Calculated properties

An O atom (bonded to 1 In, 1 Ga and 1 Zn; 3.60 Å from the defect) at an O vacancy (charge 0; the missing O was bonded to 1 In, 1 Ga and 1 Zn; nearest metals Ga at 1.7 Å, In at 1.8 Å, Zn at 1.9 Å, Ga at 3.7 Å and In at 4.0 Å) in amorphous mixed oxide of indium, gallium and zinc in the atomic proportions 1:2:1 was studied in HSE06 on r²SCAN geometries (remark: such values missed their lab check; a learned potential made the glass), where its ¹⁷O quadrupole coupling C_Q (eQV_zz/h) equals 5.50 MHz. Sodium in an interstitial position complexed with germanium on the silicon site in alpha-quartz SiO2 [P3221, No. 154] (spin magnetic moments of 1 and 0 μB in charge states 0 and -1, respectively, metastable in charge state -1) was studied in HISS (remark: one charge is never the lowest (negative U); such values missed their lab check), where its vertical photoluminescence energy for electron capture at charge 0 equals 0.73 eV, its vertical optical transition energy for electron ionization at q = -1 equals 4.69 eV, its vertical emission energy for recombination of a valence band hole with the defect in charge state -1 equals 4.28 eV and its vertical optical transition energy for hole ionization at q = 0 equals 8.24 eV. Within rev-vdW-DF2, the band of the bend of OH bonded to two Hf and Mo (the lower in wavenumber of 2 such; 2 modes per cell) at the reacting site after the step N-H* + MoO2Cl2 → N-MoO2Cl* + HCl on aminated m-HfO2(001) carrying 3.8 μ2-NH2 and 3.8 μ2-OH per nm² (cell area 1.1 nm²) (remark: not checked against measurements; the product may have lower forms; less sure, as it couples to atoms that were held) is found to have an infrared intensity per cell for polarization perpendicular to the surface of 16 km/mol. Within r²SCAN, an O vacancy (charge +1; the missing O was bonded to 2 Ga and 1 Zn; nearest metals Zn at 1.4 Å, Ga at 2.1 Å, Ga at 2.5 Å, Ga at 2.7 Å and Ga at 3.3 Å) in amorphous Ga-Zn oxide (Ga:Zn = 1:2) (remark: not checked against measurements; a learned potential made the glass; this form is never the stable one in HSE06) is found to have a root-mean-square width of the entire electron spin resonance spectrum arising from indium, gallium and hydrogen hyperfine interactions of 72.9 mT, an rms width of the whole ESR spectrum from In, Ga and H hyperfine coupling with the dominant nucleus omitted of 1.9 mT and a PR_spin (fraction of cell, ≈160 atoms) of 0.044. Within RPBE//rev-vdW-DF2, the reaction (CH3)2NNH2* → CH3N(CH2)NH2* + H* on Ir(111) precovered with 2.9 PF3 per nm² (1.03 nm² cell) (remark: any barrier to entering the layer is left out) is found to have an apparent activation barrier, referenced to the gas-phase reactant of 0.66 eV. Within RPBE//rev-vdW-DF2, the decomposition of CoCl2* to CoCl* + Cl* over silicon-terminated CoSi2(111) with preadsorbed iodine (6.3 atoms/nm²) (surface cell area 1.12 nm²) (remark: the layer rearranges into a lower form than its reference; the layer has a lower arrangement that the search missed; the saddle has no imaginary mode on a rigid slab; counts from the reactant's rearranged layer; the top may be too high, as its layer is in a higher form than the reactant's) is found to have an activation energy from the adsorbed reactant of 0.98 eV. The reaction PH2C(CH3)3(g) → PHC(CH3)3* + H* (dissociative adsorption; PHC(CH3)3 goes to the Si rest atom and H to the Si adatom) at an adatom and the nearest rest atom (bare Si and bare Si) on clean Si(111)-2x2, adatom model (1.54 nm² surface cell) was studied in RPBE//r²SCAN+rVV10 (remark: not checked against measurements; the path was followed in a higher electronic state; the surface has already gained unpaired spins), where its E_ads before reaction (negative = bound) equals -0.15 eV. Within harmonic transition-state theory on r²SCAN+rVV10//rev-vdW-DF2, the reaction CCCC* → CCC* + C* on Al/Ru-terminated RuAl(110) (remark: the same calculation in rev-vdW-DF2 missed its lab check on barriers; the slab's lower magnetic state isn't used) is found to have a log10(kf/s⁻¹) at 200 °C of 0.1, a log10(kf/s⁻¹) at 300 °C of 2.4, a log10(kf/s⁻¹) at 400 °C of 4.1 and a log10 of the reverse rate coefficient in s⁻¹ per surface site at 300 °C, for unit coverages of the reacting species of 0.0.